Simulation summary

formula  space group  system  method  result
NiAl3 (nickel trialuminide)  R-3m  +0.75% biaxial strain in the (0001) plane  EAM (force field)  energy relative to the unstrained cell 0.879 meV/atom; mean in-plane stress, positive in tension 1.284 GPa
ordered NbW0.5Mo0.5S3Se  -  2D sheet, -0.75% biaxial strain in its plane  PET-OMat-S (machine-learned potential)  energy relative to the unstrained cell 1.421 meV/atom; mean in-plane stress, positive in tension -0.974 N/m
HgTe (mercury(II) telluride)  P3221  +1% biaxial strain in the (0001) plane, other dimensions held  PBE  energy relative to the unstrained cell 0.359 meV/atom; mean in-plane stress, positive in tension 0.158 GPa
In3GaAs4  P-43m  +0.8% uniaxial strain along [111]  PBE  energy relative to the unstrained cell 0.350 meV/atom